{"formula": "amorphous In-Ga-Zn oxide (In:Ga:Zn = 1:3:6)", "case": "O atom (bonded to 1 Ga and 2 Zn; to 1 Ga and 3 Zn without the defect; 3.52 Å from the defect) at an O vacancy holding two H (charge +2; as one H on metal and a hydroxyl; the missing O was bonded to 1 Ga and 3 Zn; nearest metals Ga at 1.7 Å, Zn at 2.0 Å, Zn at 2.1 Å, Zn at 2.4 Å and Ga at 3.3 Å)", "xc": "r2SCAN meta-GGA", "remark": "such values missed their lab check; a learned potential made the glass; includes a lasting rearrangement of the glass", "oxygen-17 quadrupolar coupling C_Q [MHz]": 4.55, "quadrupole asymmetry parameter η": 0.77}